formula, symmetry, functional, result
LiMnIrO6, "C2, No. 5", r2SCAN, electron density-of-states effective mass 8.0 m_e; effective conduction band density of states (300 K) 5.7e+20 cm^-3; spacing of the two lowest conduction bands in the spin channel of the CBM 0.32 eV; hole mass 2.7 m_e; mh* (DOS) 4.3 m_e; effective DOS Nv (T = 300 K) 2.2e+20 cm^-3
KSrMnCl5, "C2/c, No. 15", r²SCAN+U+rVV10, net spin moment 0.62 μB per atom